First-principles data

tetragonal BaMg3TiN4 (I41/a) by r2SCAN meta-GGA -> E_form -1.23 eV atom⁻¹
delafossite CuAlO2 (R-3m) by HSE06 hybrid DFT -> E_form -2.19 eV atom⁻¹
hexagonal LiCuGa (P63/mmc) by r2SCAN meta-GGA -> E_form -0.23 eV atom⁻¹
orthorhombic Ca2Pd3PtAs3 (Imm2) by r2SCAN meta-GGA -> E_form -0.86 eV atom⁻¹
tetragonal Li5TaSi2O9 (P4mm) by r2SCAN meta-GGA -> E_form -2.69 eV atom⁻¹
cubic ordered TlI0.25Br0.75 (Im-3m) by r²SCAN+rVV10 -> E_form -0.88 eV atom⁻¹
ZrZnGa2 (P4/mmm) by r2SCAN meta-GGA -> E_form -0.53 eV atom⁻¹
tetragonal HfTiSi (I4/mmm) by DFT (PBEsol) -> E_form -0.78 eV atom⁻¹
hexagonal Cs2MgGeBr6 (P63mc) by r²SCAN+rVV10 -> E_form -1.55 eV atom⁻¹
orthorhombic CsTlCuI3 (Cmcm), no spin by r²SCAN+rVV10 -> E_form -0.86 eV atom⁻¹
ZnBeBr7Cl (C2/c) by r²SCAN+rVV10 -> E_form -0.70 eV atom⁻¹
cubic Ag3CuBr4 (Pm-3m) by r²SCAN+rVV10 -> E_form -0.34 eV atom⁻¹
triclinic ordered Cs2Te0.5S2.5 (P1) by r²SCAN+rVV10 -> E_form -1.03 eV atom⁻¹
LuOI (Pmmn) by r²SCAN+D4 -> E_form -2.90 eV atom⁻¹
rhombohedral Ti3GeN2 (R3m) by r2SCAN meta-GGA -> E_form -1.49 eV atom⁻¹
tetragonal Li2ThMoN4 (I-42m) by r2SCAN meta-GGA -> E_form -1.09 eV atom⁻¹